Computed values

r²SCAN run on CsRb2K(TeO3)2 in P321 finished: basal-plane hole effective mass = 6.0 m_e, effective mass of holes in the c direction = 40 m_e